Computed values

GGA-PBEsol predicts that In4AsPBi2 (space group I-4) (+1.5% biaxial strain in the (001) plane) has an atomic volume of 32.2 Å3/atom. r²SCAN+D3(BJ)-ATM gives NbWSnP (space group Imm2) an electronic density of states near the Fermi level (within about 0.2 eV) of 0.263 states/eV per atom and an average Fermi velocity of 4.744 10⁵ m/s. GGA-PBEsol gives Cu2Au (space group Cmcm) a λep of 0.181 and a mean free path of electrons at 300 K of 26.56 nm. r²SCAN predicts that CsNa2LaCl6 (space group R3) has an atomic volume of 30.7 Å3/atom. GGA-PBEsol gives Hf2CAs (space group R3m) (remark: without LO-TO splitting) a highest optical phonon frequency at Γ of 556 1/cm. HSE predicts that LaInCN2O2 (space group P3m1) (on the lattice of LaYCN2O2) has a computed smallest valence-to-conduction band gap at the same k-point of 3.407 eV. r²SCAN predicts that LuBiO4 (space group P2/c) (remark: without LO-TO splitting) has a highest optical phonon frequency at Γ of 652 1/cm. r²SCAN predicts that ordered Al1.5Ga0.5CO (space group Fmm2) (under uniaxial strain of +0.8% in the [010] direction) has a low-frequency dielectric constant of 12.3. r²SCAN predicts that La2CSe (space group P63/mmc) (remark: doubtful: the gap is so narrow that the bands may be inverted) has a hole conductivity effective mass (directional harmonic mean) of 0.549 m_e. DFT-LDA predicts that CoC2N2S2 (space group C2/m) (remark: doubtful: it includes the strain energy of another functional's geometry) has a ΔEf of 0.22 eV atom⁻¹. In experiments on it, the formation enthalpy is 24.2 kcal/mol (298 K, thiocyanate). PET-OMat-S (machine-learned potential) gives ordered Hg0.4Zn0.6S0.4Te0.6 (space group R3m) (biaxially strained by +0.5% in the (10-10) plane) an E_strained − E_unstrained of 0.282 meV per atom and an average in-plane stress (tensile positive) of 0.349 GPa. PET-OMAD-S (machine-learned potential) predicts that Mg6SnO8 (space group Fm-3m) has an atomic volume of 10.4 Å3/atom. PBEsol+D3 gives rock-salt MgSe (under uniaxial strain of -0.75% in the [111] direction) an atomic volume of 20.2 Å3/atom. GGA-PBEsol predicts that CdAl2Te2Se2 (space group C2) (remark: without LO-TO splitting) has a highest optical phonon frequency at Γ of 354 1/cm. rMS-RPBEl gives Ag5Cu3 (space group P4/mmm) (under uniaxial strain of +1.5% in the [110] direction) an electronic density of states near the Fermi level (within about 0.2 eV) of 0.280 states/eV per atom. r²SCAN gives monoclinic Cu2SiS3 (space group Cc) a shortest S–neighbor distance in the first coordination shell of 2.098 angstrom and a longest S bond length in the first coordination shell of 2.325 angstrom. r²SCAN predicts that ZnAlBiS (space group R3m) has an electronic density of states near the Fermi level (within about 0.2 eV) of 0.051 states/eV per atom. PBEsol+DMFT gives Pd7Zn (space group Fm-3m) (using the Au7Zn cell parameters) a computed band gap Eg of 0.00 eV. PBEsol+DMFT gives Mn2Fe2Ni (space group I4mm) (under uniaxial strain of -0.5% in the [001] direction) a computed band gap Eg of 0.00 eV. HSE gives CaIr2SiGe (space group I4mm) (+2% biaxial strain in the (100) plane) an electronic density of states near the Fermi level (within about 0.2 eV) of 0.210 states/eV per atom, an E_strained − E_unstrained of 11.08 meV per atom and an average in-plane stress (tensile positive) of 4.982 GPa. optB86b-vdW gives Ti3PtN (space group Pmmm) a computed band gap Eg of 0.00 eV. PET-OMAD-S (machine-learned potential) gives ordered In0.5Ga0.5P0.5As0.5 (space group P2221) a ΔEf of -0.25 eV atom⁻¹. SCAN gives Sr2CuZn (space group Amm2) (remark: doubtful: it includes the strain energy of another functional's geometry) a ΔEf of -0.15 eV atom⁻¹. r²SCAN gives ordered Ga0.5Al1.5AsBi (space group P3m1) (using the GaAl3As2Sb2 cell parameters) (remark: without LO-TO splitting) a highest optical phonon frequency at Γ of 374 1/cm.